First-principles data

When the •Si≡C3 defect near the interface of SiO2 on polar-face 4H-SiC in model 3 (0.6 Å into the 4H-SiC from interface 1, the Si face, (0001), of 4H-SiC against SiO2, total charge 0, reaction: Si• + H2 → Si-H + H) is calculated with r2SCAN+rVV10 (remark: one path at one site in one model; the released atom ends up bonded, not free; the reactants have a lower arrangement; the same calculation in HSE06 missed its lab check), the EIS relative to neutral DB + H2(g) is 0.10 eV.
When a Si DB backed by three O atoms near the Si0.75Ge0.25(110)/SiO2 interface, Si0.75Ge0.25 strained to Si (4.3 Å into the amorphous SiO2 from interface 2, total charge 0, reaction: Si• + H2 → Si-H + H) is calculated with HISS (remark: one path at one site in one model; the reactants have a lower arrangement; the same calculation in HSE06 missed its lab check), the EIS relative to neutral DB + H2(g) is 0.34 eV.
When a Ga dangling bond (two As and one O neighbours) near the interface of Al2O3 on Ga-terminated GaAs(001) (0.5 Å into the GaAs from interface 2, the lower cation-terminated (001) face of GaAs against Al2O3, total charge 0, reaction: Ga• + H2 → Ga-H + H) is calculated with HISS (remark: one path at one site in one model; the released atom ends up bonded, not free; not checked against measurements), the EIS relative to neutral DB + H2(g) is 0.29 eV, the energy of the transition state with respect to the neutral dangling bond plus free H2 is 0.94 eV, the formation energy of the final state from the neutral dangling bond and gas-phase H2 is 0.18 eV and the reaction energy for infinitely separated reactants and products is 1.19 eV.
When a threefold-coordinated N with a dangling bond (bonded to three Ga) near the SiO2/GaN(1-100) interface (0.8 Å into the GaN from interface 1, total charge 0, reaction: N• + H2 → N-H + H) is calculated with r²SCAN (remark: one path at one site in one model; not checked against measurements), the EIS relative to neutral DB + H2(g) is 0.19 eV, the energy of the transition state with respect to the neutral dangling bond plus free H2 is 0.26 eV and the reaction energy for infinitely separated reactants and products is -0.25 eV.
We ran r2SCAN+rVV10 on a dangling bond on an N atom bonded to three Ga, near SiO2/polar-Al0.25Ga0.75N interfaces (0.9 Å into the Al0.25Ga0.75N from interface 2, the N face, (000-1), of Al0.25Ga0.75N against SiO2, total charge 0, reaction: N• + H2 → N-H + H) (remark: one path at one site in one model; not checked against measurements) and found that its EIS relative to neutral DB + H2(g) is -0.13 eV, its formation energy of the final state from the neutral dangling bond and gas-phase H2 is -0.47 eV and its reaction energy for infinitely separated reactants and products is -0.28 eV.
When an As dangling bond (backed by one Al, one Ga and one In) near the interface of Al2O3 on As-terminated In0.5Ga0.5As(001) (1.1 Å into the In0.5Ga0.5As from interface 1, the upper As-terminated (001) face of In0.5Ga0.5As against Al2O3, total charge 0, reaction: As• + H2 → As-H + H) is calculated with r²SCAN (remark: one path at one site in one model; the released atom ends up bonded, not free; not checked against measurements), the EIS relative to neutral DB + H2(g) is 0.31 eV, the energy of the transition state with respect to the neutral dangling bond plus free H2 is 1.00 eV, the formation energy of the final state from the neutral dangling bond and gas-phase H2 is 0.00 eV and the reaction energy for infinitely separated reactants and products is 1.83 eV.
When a Si dangling bond (backed by three Si, a centre of the Pb family) near the interface of structural model 2 of the Si(001)/SiO2 interface (1.1 Å into the Si from interface 1, total charge 0, reaction: Si• + H2 → Si-H + H) is calculated with r2SCAN+rVV10 (remark: one path at one site in one model; the released atom ends up bonded, not free; the same calculation in HSE06 missed its lab check), the EIS relative to neutral DB + H2(g) is 0.05 eV, the energy of the transition state with respect to the neutral dangling bond plus free H2 is 0.88 eV and the reaction energy for infinitely separated reactants and products is 1.28 eV.
We ran HSE06 on a Si dangling bond (backed by two Si and one Ge, a centre of the Pb family) near the interface of SiO2 on Si0.5Ge0.5(001) strained to the silicon lattice (0.9 Å into the Si0.5Ge0.5 from interface 1, total charge 0, reaction: Si• + H2 → Si-H + H) (remark: one path at one site in one model; the released atom ends up bonded, not free; the reactants have a lower arrangement; this method missed its lab check) and found that its EIS relative to neutral DB + H2(g) is 0.13 eV.
We ran r2SCAN+rVV10 on a dangling bond on an N atom bonded to three Ga, near Si3N4/polar-GaN interfaces (1.0 Å into the GaN from interface 2, the N face, (000-1), of GaN against Si3N4, total charge 0, reaction: among the atoms of N• + H2, a step that breaks N-Si and forms N-H and Si-N) (remark: one path at one site in one model; not checked against measurements) and found that its EIS relative to neutral DB + H2(g) is -0.46 eV and its reaction energy for infinitely separated reactants and products is 0.50 eV.
When silicon dangling bond with two Si neighbors and one O neighbor, near the interface between Si(001) and HfO2 (0.4 Å into the Si from interface 1, the upper (001) face of Si against HfO2, total charge 0, reaction: Si• + H2 → Si-H + H) is calculated with r2SCAN+rVV10 (remark: one path at one site in one model; the released atom ends up bonded, not free; the same calculation in HSE06 missed its lab check), the EIS relative to neutral DB + H2(g) is 0.07 eV, the energy of the transition state with respect to the neutral dangling bond plus free H2 is 0.78 eV and the reaction energy for infinitely separated reactants and products is 1.01 eV.
When a Ge dangling bond (backed by two Si and one Ge) near the interface of SiO2 on relaxed Si0.25Ge0.75(001) (1.4 Å into the Si0.25Ge0.75 from interface 1, total charge 0, reaction: Ge• + H2 → Ge-H + H) is calculated with r2SCAN+rVV10 (remark: one path at one site in one model; the released atom ends up bonded, not free; the same calculation in HSE06 missed its lab check), the EIS relative to neutral DB + H2(g) is 0.05 eV, the energy of the transition state with respect to the neutral dangling bond plus free H2 is 1.39 eV, the formation energy of the final state from the neutral dangling bond and gas-phase H2 is 0.28 eV and the reaction energy for infinitely separated reactants and products is 1.53 eV.
When a threefold-coordinated N with a dangling bond (bonded to three Ga) near the Al2SiO5/GaN(0001) interface (1.1 Å into the GaN from interface 2, the N face, (000-1), of GaN against Al2SiO5, total charge 0, reaction: among the atoms of N• + H2, a step that breaks N-H and forms N-H) is calculated with HISS (remark: one path at one site in one model; the dangling bond's spin starts on another atom; not checked against measurements), the EIS relative to neutral DB + H2(g) is 0.16 eV, the formation energy of the final state from the neutral dangling bond and gas-phase H2 is 0.16 eV and the reaction energy for infinitely separated reactants and products is -0.36 eV.